Simulation summary

Calculations on AuIn3P4 [I-42m] with PET-OMAD-S (machine-learned potential) (remark: without LO-TO splitting) yield a highest optical phonon frequency at Γ of 318 cm^-1.
Calculations on Al2AsSb [P-4m2] with SCAN (remark: without LO-TO splitting) yield a highest optical phonon frequency at Γ of 369 cm^-1.
Calculations on SiSn [P63mc] ((0001) plane strained biaxially by -1.5%) with r2SCAN meta-GGA (remark: without LO-TO splitting) yield a highest optical phonon frequency at Γ of 360 cm^-1.
With r2SCAN meta-GGA, we obtain for CGa2S [P-4m2] (remark: doubtful: two programs disagree under PBEsol; without LO-TO splitting) a highest optical phonon frequency at Γ of 647 cm^-1.
With PET-OMat-S (machine-learned potential), we obtain for YHfN2 [R-3m] (remark: without LO-TO splitting) a highest optical phonon frequency at Γ of 535 cm^-1.
Calculations on AgCu2Sn [P4mm] with PET-OMat-S (machine-learned potential) (remark: without LO-TO splitting) yield a highest optical phonon frequency at Γ of 182 cm^-1.
Calculations on Ti4WNi3 [P4/mmm] with GGA-PBEsol (remark: without LO-TO splitting) yield a highest optical phonon frequency at Γ of 322 cm^-1.
Calculations on TaPt [P4/nmm] (+3% biaxial strain in the (100) plane, other dimensions held) with PET-OMat-S (machine-learned potential) (remark: without LO-TO splitting) yield a highest optical phonon frequency at Γ of 169 cm^-1.
With HSE06 hybrid DFT, we obtain for Al3PtTi2 [R-3m] (remark: doubtful: a missing or small moment may come from starting with too little spin, or none; without LO-TO splitting) a highest optical phonon frequency at Γ of 544 cm^-1.
Calculations on GeHf2N [P63/mmc] ((0001) plane strained biaxially by -2.4%) with HSE06 hybrid DFT (remark: without LO-TO splitting) yield a highest optical phonon frequency at Γ of 567 cm^-1.
With MACE-MPA-0 (machine-learned potential), we obtain for HfOTi [P3m1] (keeping the HfZrO lattice) (remark: without LO-TO splitting) a highest optical phonon frequency at Γ of 247 cm^-1.
Calculations on AuCuI4RbTl [C2] with PET-OMat-S (machine-learned potential) (remark: without LO-TO splitting) yield a highest optical phonon frequency at Γ of 242 cm^-1.